Calculated properties

According to DFT-r2SCAN, an In atom (bonded to 6 O; 3.76 Å from the defect) at an O vacancy holding one H (charge -1; as H on metal; the missing O was bonded to 1 In, 1 Ga and 1 Zn; nearest metals In at 1.8 Å, Zn at 1.9 Å, Ga at 2.1 Å, In at 2.7 Å and In at 3.5 Å) in a-InGaZnO4 (remark: not checked against measurements; a learned potential made the glass; it may ionize in a larger cell; metals trap two of the electrons, and in HSE06 such forms are almost never as stable as charge +1; without the cell's charged background, about 0.2 eV higher per unit of positive charge; with the core hole its sign may differ) has an In 1s binding energy shift without final-state effects, relative to the In average in the defect-free film of -0.01 eV and an initial-state indium 1s core-electron binding energy minus that of the same atom without the defect of -0.14 eV.